Calculated properties

When AlMg4Sc3 (Immm, no. 71) is calculated with r2SCAN, the incompressibility is 53 GPa.
We ran HSE06 on CdSiN2 (Pna21, no. 33) and found that its electron Fermi-surface complexity factor calculated with the HSE06 hybrid functional is 1, its smallest principal electron effective mass (HSE06) is 0.31 m₀, its HSE06 electron effective mass along the heaviest direction is 0.40 m₀, its min[E_CB2(k) − E_CB1(k)] for k near the CBM (HSE06) is 2.6 eV, its assured electron complexity factor (HSE06) is 1 and its assured conduction-band density of states effective mass at the HSE06 level is 0.34 m₀.
When Pt4RbGe4 (I4/m, no. 87) is calculated with r2SCAN, the volume is 20.1 Å³/atom.
When GaSiTe (R-3m, no. 166) is calculated with HSE06, the calculated E_gap is 1.39 eV.
When the (001) surface plane of lead hafnate (PbHfO3) (Pbam, no. 55) is calculated with band alignment (HSE06, as a correction to r2SCAN), the ΔEc relative to GaAs (HSE06) is 2.62 eV, the HSE06 hole injection barrier from GaAs is -0.06 eV and the limiting energy barrier from GaAs at the lowest-energy facet with the HSE06 hybrid functional is -0.06 eV.
We ran r2SCAN+rVV10 on the (210) surface of Ca3NF3 (Pm-3m) and found that its surface energy σ is 1.03 J m-2.
When Sc4SbS2(130) (Cmcm, no. 63) is calculated with r2SCAN+rVV10, the surface energy σ is 0.97 J m-2.
We ran r2SCAN+rVV10 on RhNi3CaC (P6/mmm, no. 191) and found that its density ρ is 7.35 g/cm^3, its energy above the lowest-energy combination of other phases is 55 meV atom⁻¹, its cohesive energy Ec is 5.22 eV per atom and its D(EF) is 0.58 per eV per atom.
We ran r2SCAN on Sr24Hf3MoO32 (P4/mmm) and found that its density ρ is 5.20 g/cm^3, its energy above the lowest-energy combination of other phases is 35 meV atom⁻¹ and its cohesive energy Ec is 5.73 eV per atom.
When the (010) surface plane of iron(II) niobate (FeNb2O6) (Pbcn, no. 60) is calculated with r2SCAN, the E_ads (H2O, metal/metalloid ion site) is -1.38 eV, the E_ads (NH3, metal/metalloid ion site) is -1.45 eV and the ΔΔE_ads(H2O − NH3) at a metal/metalloid ion site is 0.07 eV.
We ran r2SCAN on HgRb2SiSe4(110) (I-42m, no. 121) (remark: may be polar) and found that its surface energy σ is 0.73 J m-2.
When Re2CrO8 (P-3m1, no. 164) is calculated with r2SCAN, the density ρ is 5.46 g/cm^3, the energy above the lowest-energy combination of other phases is 75 meV atom⁻¹, the cohesive energy Ec is 5.57 eV per atom and the D(EF) is 0.21 per eV per atom.
When Sn3Pb(100) (P-4m2, no. 115) is calculated with r2SCAN+rVV10 (remark: perhaps lowered by a distortion), the surface energy σ is 0.68 J m-2.
We ran r2SCAN+rVV10 on InHgCuTe3(310) (C2221, no. 20) and found that its surface energy σ is 0.40 J m-2.
When Cd4TeSe2S (I-42m, no. 121) is calculated with HSE06, the calculated E_gap is 1.51 eV.
When Ga3Ca3Si2(010) (Cmcm, no. 63) is calculated with r2SCAN, the electron work function is 2.54 eV.